DFT results

formula	space group	system	functional	remark	result	observed
Th2S3-type O3Ti2	-	-	r²SCAN+U	-	elastic compliance constant s11 at T = 0 K 2.69 1/TPa; elastic compliance constant s22 at T = 0 K 3.10 1/TPa; elastic compliance constant s33 at T = 0 K 3.58 1/TPa; elastic compliance constant s12 at T = 0 K -0.24 1/TPa; elastic compliance constant s13 at T = 0 K -1.05 1/TPa; elastic compliance constant s23 at T = 0 K -0.90 1/TPa	-
9R-BaO3Si	-	conduction-band electrons	HSE06 + SOC	-	largest ratio of power factor to scattering time at 300 K 2.8 ×10¹⁰ W/(m K² s); largest ratio of power factor to scattering time at 600 K 8.1 ×10¹⁰ W/(m K² s); largest ratio of power factor to scattering time at 900 K 15 ×10¹⁰ W/(m K² s)	-
CF2Y2	#164	conduction-band electrons	r²SCAN + SOC	-	largest ratio of power factor to scattering time at 300 K 12 ×10¹⁰ W/(m K² s); largest ratio of power factor to scattering time at 600 K 34 ×10¹⁰ W/(m K² s); largest ratio of power factor to scattering time at 900 K 61 ×10¹⁰ W/(m K² s)	-
Al2AsP	#115	-	r²SCAN + SOC	-	undoped thermopower at 900 K with ∇T along a -166 μV K⁻¹; undoped c-axis Seebeck coefficient at 900 K -390 μV K⁻¹	-
FeNbTe2	#53	-	r²SCAN+rVV10	-	density of states at the Fermi energy including spin-orbit interaction 0.39 per eV per atom	-
Al2CO	#122	-	r2SCAN meta-GGA	-	heat capacity per unit mass at constant volume and 298 K 0.799 J g⁻¹ K⁻¹	-
La2O3	#167	conduction-band electrons	HSE06 + SOC	-	Seebeck coefficient (1e+18 cm⁻³ doping, 300 K) -420 μV K⁻¹; Seebeck coefficient (1e+19 cm⁻³ doping, 300 K) -228 μV K⁻¹; Seebeck coefficient (1e+20 cm⁻³ doping, 300 K) -79 μV K⁻¹; Seebeck coefficient (1e+21 cm⁻³ doping, 300 K) -49 μV K⁻¹	-
CLa2N6Si4	#62	conduction-band electrons	HSE06 + SOC	-	largest ratio of power factor to scattering time at 300 K 6.5 ×10¹⁰ W/(m K² s); largest ratio of power factor to scattering time at 600 K 16 ×10¹⁰ W/(m K² s); largest ratio of power factor to scattering time at 900 K 23 ×10¹⁰ W/(m K² s)	-
O5SnSrV	#15	-	r²SCAN+U and HSE06	-	high-frequency dielectric constant 3.80; ionic permittivity 11.7; refractive index (RI) 1.95; birefringence magnitude 0.121; sub-bandgap reflectance 0.104; optical polarizability 12.7 Å³ per formula unit	-
BO4SrY	#62	-	r2SCAN meta-GGA	-	1D u_rms(Sr) at 298 K 0.079 Å; 1D u_rms(Y) at 298 K 0.072 Å; 1D u_rms(B) at 298 K 0.077 Å; 1D u_rms(O) at 298 K 0.090 Å	-
TiS	P-6m2	at 600 K	r2SCAN meta-GGA	-	median mean free path (MFP) of heat-conducting phonons 27 nm; median phonon group velocity (heat-carrying modes) 4.2 km/s; median relaxation time τ of the heat carriers 6.1 ps	-
Mg4Nb2O9	P-3c1	holes	HSE06 + SOC	-	Seebeck coefficient (1e+18 cm⁻³ doping, 900 K) 827 μV K⁻¹; Seebeck coefficient (1e+19 cm⁻³ doping, 900 K) 629 μV K⁻¹; Seebeck coefficient (1e+20 cm⁻³ doping, 900 K) 431 μV K⁻¹; Seebeck coefficient (1e+21 cm⁻³ doping, 900 K) 233 μV K⁻¹	-
CFKMnO3	#188	-	r²SCAN+U	-	rms vibrational amplitude of oxygen in the c direction at 298 K 0.158 Å; square root of the mean-square displacement (MSD) of O along an axis normal to c at 298 K 0.115 Å; rms vibrational amplitude of fluorine in the c direction at 298 K 0.093 Å; square root of the mean-square displacement (MSD) of F along an axis normal to c at 298 K 0.204 Å	-
full-Heusler AuBa2Sb	-	at 300 K	r²SCAN+rVV10	-	frequency at 50% cumulative lattice thermal conductivity 49 1/cm; frequency at 90% cumulative lattice thermal conductivity 96 1/cm	-
Al5C3N	#194	at 600 K	r2SCAN meta-GGA	-	median mean free path (MFP) of heat-conducting phonons 6.9 nm; median phonon group velocity (heat-carrying modes) 5.1 km/s; median relaxation time τ of the heat carriers 1.5 ps	-
3R-S2W	-	at 600 K	r²SCAN+rVV10	-	median mean free path (MFP) of heat-conducting phonons 150 nm; median phonon group velocity (heat-carrying modes) 2.9 km/s; median relaxation time τ of the heat carriers 31 ps	-
HfMoO6Sr2	#14	-	r²SCAN+U	-	square root of the a-axis mean-square displacement of Mo at 298 K 0.052 Å; √⟨u_b²⟩ of Mo at 298 K 0.052 Å; rms vibrational amplitude of molybdenum in the c direction at 298 K 0.053 Å; square root of the a-axis mean-square displacement of O at 298 K 0.084 Å; √⟨u_b²⟩ of O at 298 K 0.090 Å; rms vibrational amplitude of oxygen in the c direction at 298 K 0.086 Å	-
O6SbScV	#15	at 600 K	r²SCAN+U	-	lattice contribution to the thermal conductivity along a within one grain of size 100 nm 3.1 W/m·K; b-axis lattice thermal conductivity of a single 100 nm grain 2.7 W/m·K; intragranular κ_lat along the c axis (grain size 100 nm) 2.3 W/m·K	-
As3Ga4N	#215	hole carriers	r²SCAN + SOC	The undoped crystal's own electrons and holes change the coefficient by 10 μV/K or more up to 10²¹ per cm³ at 300 K, up to 10²¹ at 600 K and up to 10²¹ at 900 K, and the second set's often at heavier doping and lower temperature too. Those values hang on the overlap, and on giving electrons and holes the same relaxation time. r2SCAN can close a real gap. HSE06 gives these bands no gap	Seebeck coefficient (1e+18 cm⁻³ doping, 300 K) 11 μV K⁻¹; Seebeck coefficient (1e+19 cm⁻³ doping, 300 K) 13 μV K⁻¹; Seebeck coefficient (1e+20 cm⁻³ doping, 300 K) 24 μV K⁻¹; Seebeck coefficient (1e+21 cm⁻³ doping, 300 K) 56 μV K⁻¹	-
beta-SSn	#63	-	HSE06 + SOC	-	c-axis electrical conductivity per relaxation time σ/τ of the undoped material at 300 K 5.5e-05 ×10¹⁸ per Ω m s; c-axis electrical conductivity per relaxation time σ/τ of the undoped material at 600 K 0.030 ×10¹⁸ per Ω m s; c-axis electrical conductivity per relaxation time σ/τ of the undoped material at 900 K 0.32 ×10¹⁸ per Ω m s	-
O3W	#14	-	r2SCAN meta-GGA	-	main Raman peak position 61 1/cm; percentage share of the strongest Raman line in the spectrum's area 16; absolute Raman scattering efficiency of the strongest line 3900 ×10⁻⁹ per cm per sr; Raman efficiency (total) 24000 ×10⁻⁹ per cm per sr; ⟨ε_∞⟩ 5.35	O3W (phase not stated): electronic permittivity 5 (298 K, evaporated film)
alpha-B3O6Sm	-	hole carriers	r²SCAN + SOC	-	Seebeck coefficient (1e+18 cm⁻³ doping, 900 K) 793 μV K⁻¹; Seebeck coefficient (1e+19 cm⁻³ doping, 900 K) 594 μV K⁻¹; Seebeck coefficient (1e+20 cm⁻³ doping, 900 K) 396 μV K⁻¹; Seebeck coefficient (1e+21 cm⁻³ doping, 900 K) 203 μV K⁻¹	-
Eu2H3Br	P-3m1	-	r2SCAN meta-GGA	without LO-TO splitting	maximum zone-center phonon frequency (no LO-TO splitting) 1043 1/cm	-
Ba3P14	#14	hole carriers	r²SCAN + SOC	-	Seebeck coefficient (1e+18 cm⁻³ doping, 900 K) 760 μV K⁻¹; Seebeck coefficient (1e+19 cm⁻³ doping, 900 K) 562 μV K⁻¹; Seebeck coefficient (1e+20 cm⁻³ doping, 900 K) 364 μV K⁻¹; Seebeck coefficient (1e+21 cm⁻³ doping, 900 K) 171 μV K⁻¹	-